First-principles data

DFT-PBE run on H2InFeO4 [Pm] (remark: not the ground state) finished: E_f = -1.22 eV per atom
LAK run on Hf5Te4 [#87] (remark: doubtful: it includes the strain energy of another functional's geometry) finished: E_f = -0.55 eV per atom
SevenNet-0 (machine-learned potential) run on Pb6OSe5 [C2/m] finished: E_f = -0.58 eV per atom
DFT-PBE run on LaNi3Sn2 [P6/mmm] finished: E_f = -0.32 eV per atom
optB88-vdW run on Mn3CrTe4 [#12] (remark: doubtful: it includes the strain energy of another functional's geometry) finished: E_f = -0.04 eV per atom
PET-OMAD-S (machine-learned potential) run on K4P3I3 [Cm] finished: E_f = -0.75 eV per atom
DFT (r2SCAN) run on LaHfNO2 [Pmma] (remark: doubtful) finished: E_f = -2.99 eV per atom
DFT-PBE run on Sn2Rb2O5 [#123] (remark: doubtful: it includes the strain energy of another functional's geometry) finished: E_f = -1.43 eV per atom
DFT (r2SCAN) run on ZnS [#186], initial space group P63mc, form 1 finished: E_f = -0.98 eV per atom [measured: ZnS (sphalerite, F-43m): formation enthalpy = -205.98 kJ/mol (298.15 K)]
DFT (r2SCAN) run on 1T-MnTe2 [P-3m1] (remark: doubtful: it includes the strain energy of another functional's geometry) finished: E_f = -0.40 eV per atom [measured: MnTe2 (Pa-3): formation enthalpy = -30 kcal/mol, or -0.434 eV/atom (298 K)]
DFT-PBE run on CoMnAl2 [#123] finished: E_f = -0.45 eV per atom
SevenNet-0 (machine-learned potential) run on SbAs [#160] finished: E_f = -0.01 eV per atom
PET-OMAD-S (machine-learned potential) run on TaMo4 [R-3m] finished: E_f = 0.34 eV per atom
DFT-PBE run on Cd3HgS3Se [#156] finished: E_f = -0.52 eV per atom
DFT-PBE run on Ti2Li4SiGeO10 [#115] finished: E_f = -2.52 eV per atom
PET-MAD-S 1.6 (machine-learned potential) run on Mo3Zr3C2N4 [#164] finished: E_f = -0.55 eV per atom
vdW-DF2 run on TiYO3 [#221] (remark: doubtful: it includes the strain energy of another functional's geometry) finished: E_f = -3.33 eV per atom
DFT (r2SCAN) run on V2TiNaO6 [#8] (remark: doubtful: it includes the strain energy of another functional's geometry) finished: E_f = -2.75 eV per atom
DFT (LDA) run on GaAlN2 [Pmc21] (remark: doubtful: it includes the strain energy of another functional's geometry) finished: E_f = -1.29 eV per atom
MACE-MPA-0 (machine-learned potential) run on Cs2TaNbO6 [P4/mmm] finished: E_f = -2.43 eV per atom
DFT (r2SCAN) run on KSn2AsBr2 [P-6m2] finished: E_f = -0.83 eV per atom
DFT-PBE run on RuSi [#216] finished: E_f = 0.29 eV per atom [measured: RuSi (phase not stated): formation enthalpy = -84.098 kJ/mol]
DFT-PBEsol run on LuLaMgS4 [#107] finished: E_f = -1.66 eV per atom
AM05 run on Pt8Ge3Si [#25] (remark: doubtful: it includes the strain energy of another functional's geometry) finished: E_f = -0.30 eV per atom